Computed values

Task: estimate the LAK result for a neutral vacancy on the Ti sublattice (V_Ti) (14-fold site) in Ti6BSi2 [No. 189] (27-atom cell, from the pure elements) (remark: doubtful: it includes the strain energy of another functional's geometry).
Answer: formation energy 4.0 eV

Q: What does RPBE give for neutral interstitial Cu (Cu_i) in Ba2ZrSnO6 [No. 87] (30-atom cell, from the pure elements) (remark: doubtful: it includes the strain energy of another functional's geometry)?
A: The formation energy is 5.4 eV.